First-principles data

formula  case  method  remark  calculated mean energy of the lowest majority-spin impurity band in the gap (above the valence band edge) [eV]  calculated bottom of the lowest majority-spin impurity band in the gap (above the valence band edge) [eV]  calculated top of the lowest majority-spin impurity band in the gap (above the valence band edge) [eV]  filling of the lowest majority-spin impurity band in the gap [%]  share on Mn of the lowest majority-spin impurity band in the gap [%]  share on Mn's neighbors of the lowest majority-spin impurity band in the gap [%]
ZnO (P63mc) with Mn on 2.78% of the Zn sites (1.2×10²¹ cm⁻³)  periodic array of neutral dopants, at the undoped r2SCAN lattice, no spin-orbit coupling  LAK on r2SCAN geometries  not checked against measurements  0.11  0.07  0.15  100  66  16